First-principles data

According to rev-vdW-DF2, Si replacing Pt (site 2 of 2) in Ni3Ti-type TiPt<sub>3</sub> (1 of 24 replaced) (remark: doubtful: it includes the strain energy of another functional's geometry) has a substitution energy of 0.74 eV. At the r²SCAN level, a neutral Ga monovacancy (site 1 of 4) in In<sub>3</sub>Ga<sub>4</sub>AlSb<sub>8</sub> (space group Cm) (calculated in a cell of 48 atoms) (remark: doubtful) shows a net spin moment of the cell of 0.952 μB and a largest spin moment on one atom of 0.186 μB. According to HSE06, Ti<sub>4</sub>TaW<sub>13</sub> (space group Cm) (well-separated dopants) has a density of states within about 0.4 eV of the Fermi level of 0.622 states/eV per atom. According to HSE06, the (110) facet of Ta<sub>5</sub>Nb<sub>3</sub> (space group P4/mmm) (4.6 Å thick film) has a theoretical band gap of 0.00 eV. According to PET-OMat-S (machine-learned potential), CsRb<sub>4</sub>I<sub>5</sub> (space group R-3m) has a bulk modulus of 9 GPa. At the HSE06 level, RbKMgSnTe<sub>4</sub> (space group I222) shows a theoretical band gap of 1.84 eV. At the PBEsol level, Ta replacing W in Mg<sub>3</sub>WN<sub>4</sub> (space group Pmn2<sub>1</sub>) (1 of 4 replaced) shows a substitution energy of 0.91 eV. According to PET-MAD-S 1.6 (machine-learned potential), Sn3TiTe8 (space group R-3m) (remark: doubtful: it includes the strain energy of another functional's geometry) has a formation energy of -0.30 eV/atom. According to PBEsol, PuB2C (space group R-3m) has a density of states within about 0.4 eV of the Fermi level of 1.299 states/eV per atom, a spin polarisation near the Fermi level of 80.47 % and a largest spin moment on one atom of 4.264 μB. At the HSE06 level, the (10-10) facet of SrAgIn (space group P-62m) (13.5 Å thick film) shows a work function of 2.57 eV. According to CHGNet 0.3.0 (machine-learned potential), PrMnGe (space group P4/nmm) has a volume of 21.2 Å³/atom. At the r²SCAN level, Zr replacing Ti in TiWRu<sub>3</sub>Co<sub>3</sub> (space group P-4m2) (1 of 4 replaced) shows a density of states within about 0.4 eV of the Fermi level of 1.035 states/eV per atom. According to PBEsol+SOC, O3-cobalt(IV) oxide has a density of states within about 0.2 eV of the Fermi level of 0.813 states/eV per atom, a largest spin moment on one atom of 0.649 μB and a largest orbital moment on one atom, in size of 0.051 μB. According to HSE06, the (100) facet of Mg<sub>2</sub>Pd (space group I4/mcm) (6.3 Å thick film) (remark: doubtful: it includes the strain energy of another functional's geometry) has a surface energy of 1.21 J/m2. According to HSE06, FrZnBi (space group P-6m2) (remark: doubtful: it includes the strain energy of another functional's geometry) has a formation energy of -0.31 eV/atom. At the HSE12 level, Ag<sub>3</sub>PSe<sub>4</sub> (space group Pmn2<sub>1</sub>) shows a theoretical smallest direct gap of 1.895 eV. At the DD-RSH-CAM level, a neutral S monovacancy (5-fold site) in RbLiCdS<sub>2</sub> (space group C2/m) (calculated in a cell of 30 atoms) shows a theoretical widest gap near the Fermi level of 2.901 eV and a theoretical gap between filled and empty levels of 2.901 eV. At the HSE06 level, RbTlIn<sub>2</sub>I<sub>4</sub> (space group P2/m) shows a formation energy of -0.91 eV/atom. At the BEEF-vdW level, a neutral Au monovacancy in CaAuBi<sub>2</sub> (space group P4/nmm) (relative to the pure elements, supercell of 32 atoms) (remark: doubtful: it includes the strain energy of another functional's geometry) shows a formation energy of 0.37 eV. At the PBEsol level, a neutral Zn vacancy (site 2 of 3) in Mg4CdZn3O8 (space group P1) (32-atom cell, from the pure elements) shows a formation energy of 5.70 eV. According to r²SCAN, Zr replacing Y in YPtCuGa<sub>2</sub> (space group P4/nmm) (1 of 6 replaced) has a substitution energy of 1.16 eV. At the SOGGA level, Bi<sub>2</sub>Sb<sub>2</sub>Ga<sub>2</sub>Te<sub>9</sub> (space group C2/m) (remark: doubtful: it includes the strain energy of another functional's geometry) shows a formation energy of -0.13 eV/atom. According to r²SCAN, the (11-20) facet of MgZn<sub>2</sub>P<sub>2</sub> (space group P-3m1) (9.8 Å thick film) has an ionization potential of 4.78 eV. At the PBEsol level, the (100) facet of Pt<sub>5</sub>Cu<sub>2</sub>Ga (space group Pbam) (8.1 Å thick film) shows a density of states within about 0.2 eV of the Fermi level of 0.878 states/eV per atom. According to PBEsol+D3, Ca2Ag6Zn (space group P-3m1) (remark: doubtful) has a density of states within about 0.2 eV of the Fermi level of 0.259 states/eV per atom. At the r²SCAN level, Cr replacing Mo in WMoS<sub>2</sub>Te<sub>2</sub> (space group R3m) (1 of 4 replaced) (remark: doubtful: it includes the strain energy of another functional's geometry) shows a substitution energy of 0.87 eV. According to MS1, the (010) surface of Fe2Co2Al7 (space group C2/m) (11.1 Å film) has a density of states within about 0.2 eV of the Fermi level of 0.256 states/eV per atom, a spin polarisation near the Fermi level of 41.66 % and a largest spin moment on one atom of 1.561 μB. At the PBEsol level, the (100) facet of NaNiO<sub>2</sub> (sodium nickelate) (space group Pmmn) (5.6 Å thick film) shows a work function of 4.40 eV. According to PET-OMat-S (machine-learned potential), Ba<sub>2</sub>FeCu<sub>3</sub>Ga<sub>10</sub> (space group Cm) has a formation energy of -0.26 eV/atom. According to r²SCAN, N replacing O (site 2 of 4) in Sr<sub>4</sub>Cr<sub>3</sub>O<sub>10</sub> (space group I4/mmm) (doped with 10% nitrogen) (remark: not the ground state; doubtful) has a density of states within about 0.4 eV of the Fermi level of 0.313 states/eV per atom, a spin polarisation near the Fermi level of 99.88 % and a net spin moment of the cell of 5 μB. At the PBEsol level, a neutral He interstitial in Ti4Al5 (space group I4/mmm) (27-atom cell, Al-rich) shows a formation energy of 2.31 eV. According to HISS, the (311) facet of Cu3Au-type PtNi<sub>3</sub> (5.4 Å thick film) has a magnetic moment of 0.80 μB/atom.